Simulation summary

## Mg4Zn3O7 (C2/m), neutral O vacancy (site 4 of 4), 56-atom cell
DFT-r2SCAN results
mean outward displacement of first-shell atoms from the defect site: -0.057 Å
maximum change in position of a host atom: 0.438 Å